Simulation summary

a-SiO2 (4.1 OH/nm²), reaction Mo(CO)6 → Mo(CO)5* + CO at a full inhibitor layer of bis(dimethylamino)dimethylsilane (bound by SiMe2(NMe2)2 + H* → SiC4H12N* + C2H7N; 2.1 per nm²), A = 1.45 nm², P = 10 Pa
functional: transition-state theory on ωB97M-V//r²SCAN+rVV10
remark: not checked against measurements; one patch of a glass that a learned potential made; the slab has a lower form; with estimated vibrations
log10 of the net rate per site in s⁻¹, ignoring competing reactions (150 °C): -10.6
log10 of the net rate per site in s⁻¹, ignoring competing reactions (250 °C): -8.6
log10 of the net rate per site in s⁻¹, ignoring competing reactions (350 °C): -7.2

amorphous Si3N4 with 4.3 NH2 and 4.3 NH per 100 Å² of surface, reaction N-H* + LaCp3 → N-La(C5H5)2* + CpH (LaCp3 = tris(cyclopentadienyl)lanthanum), A = 1.16 nm², P = 10 Pa
functional: transition-state theory on ωB97M-V//r²SCAN+rVV10
remark: r2SCAN+rVV10 missed its lab check on sticking probabilities; crowded by its periodic images; its edge-sharing tetrahedra may be unusually reactive; one patch of a glass that a learned potential made; the slab has a lower form
log10 of the net rate per site in s⁻¹, ignoring competing reactions (150 °C): 0.7
log10 of the net rate per site in s⁻¹, ignoring competing reactions (250 °C): 3.0
log10 of the net rate per site in s⁻¹, ignoring competing reactions (350 °C): 2.7
log10 of the net rate per site in s⁻¹, ignoring competing reactions (450 °C): 2.2

bare W(110), reaction HfCl4 → HfCl3* + Cl* at a full inhibitor layer of acetic acid (bound by AcOH → C2H3O2* + ½ H2; 7.4 per nm²), 1.48 nm² cell, gas at 10 Pa
functional: transition-state theory on optB88-vdW//r²SCAN+rVV10
remark: not checked against measurements; from a constrained structure, not a true saddle; the inhibitors move aside, over an unknown barrier; the product can fall back, so it assumes a further step that takes 1 s; the top may be a constrained point on the way into the layer; with estimated vibrations
log10 of the net rate per site in s⁻¹, ignoring competing reactions (150 °C): -19.1
log10 of the net rate per site in s⁻¹, ignoring competing reactions (250 °C): -18.1
log10 of the net rate per site in s⁻¹, ignoring competing reactions (350 °C): -17.4

amorphous Al2O3 with 7.2 OH per nm², reaction O-H* + AlMe2(OiPr) → O-AlMe2* + iPrOH (AlMe2(OiPr) = isopropoxodimethylaluminium) at a full inhibitor layer of acetic acid (bound by AcOH + OH* → C2H3O2* + H2O; 5.4 per nm²), 1.11 nm² cell, gas at 10 Pa
functional: transition-state theory on optB88-vdW//r²SCAN+rVV10
remark: not checked against measurements; one patch of a glass that a learned potential made; the reference layer relaxed to a lower form; the slab has a lower form; with estimated vibrations
log10 of the net rate per site in s⁻¹, ignoring competing reactions (150 °C): -18.2
log10 of the net rate per site in s⁻¹, ignoring competing reactions (250 °C): -15.8
log10 of the net rate per site in s⁻¹, ignoring competing reactions (350 °C): -14.2

clean Ru(0001) surface, reaction Ru(tmm)(CO)3 → C7H5O3Ru* + H* (by C-H scission; Ru(tmm)(CO)3 = tricarbonyl(trimethylenemethane)ruthenium) at a full inhibitor layer of thiophene (bound by thiophene → C4H4S*; 2.5 per nm²), less one molecule per cell,, A = 1.57 nm², P = 10 Pa
functional: transition-state theory on optB88-vdW//r²SCAN+rVV10
remark: not checked against measurements; from a constrained structure, not a true saddle; the rate leaves out the wait in a deeper state, so may be far too fast; the top may be a constrained point on the way into the layer; with estimated vibrations
log10 of the net rate per site in s⁻¹, ignoring competing reactions (150 °C): 3.3
log10 of the net rate per site in s⁻¹, ignoring competing reactions (250 °C): 2.6
log10 of the net rate per site in s⁻¹, ignoring competing reactions (350 °C): 2.0